First-principles data

Compound; Case; Theory; Remark; Depth z of the projectile 1.1 fs into the simulation [Å]; Depth z of the projectile 9.1 fs into the simulation [Å]; Depth z of the projectile 16.9 fs into the simulation [Å]; Depth z of the projectile 24.5 fs into the simulation [Å]; Depth z of the projectile 28.3 fs into the simulation [Å]; Depth z of the projectile 40.3 fs into the simulation [Å]
reconstructed bare β-Si3N4(0001); one impact of a neutral 5 eV O atom, normal incidence, aim offset 0.1 Å from the highest Si atom, miss distances 0.10 Å from Si 0.6 Å under the top and 1.66 Å from N at the top, slab 0 K, depth below the host's highest atom, negative above; r²SCAN molecular dynamics; one trajectory, not a mean; -2.81; -2.18; -1.55; -0.92; -0.71; -1.01